{"formula": "rhombohedral CdPb3S3Se", "sg": "#160", "xc": "r2SCAN", "ΔE_f [eV atom⁻¹]": -0.55}
{"formula": "Sb2S2Se", "sg": "R-3m", "case": "-0.75% biaxial strain in the (0001) plane", "xc": "rVV10", "average in-plane stress (σ_xx + σ_yy)/2 (tensile > 0) [GPa]": -0.717}
{"formula": "monoclinic NbSn2PtS8", "sg": "#10", "xc": "optPBE-vdW", "ΔE_f [eV atom⁻¹]": -0.60}
{"formula": "monoclinic In2GaAlP3Sb", "sg": "#8", "xc": "AM05", "calculated E_gap [eV]": 0.28}